First-principles data

formula & experiment & functional & ΔE_f [eV atom⁻¹] \\
\hline
tetragonal H4IN & H4IN (Fm-3m): formation enthalpy = -48.43 kcal/mol, or -0.35 eV/atom (298 K) & DFT (LDA) & -0.85 \\